Q: What does MS-B86bl give for the (010) surface of CoNi2Te2 [Ibam] (10.4 Å film)?
A: The D(E) averaged from about 0.2 eV below to about 0.2 eV above EF is 0.675 states/eV per atom.

Q: What does r2SCAN give for the (110) surface of ZrCu2Ga [Fm-3m] (4.3 Å film)?
A: The D(E) averaged from about 0.2 eV below to about 0.2 eV above EF is 0.768 states/eV per atom.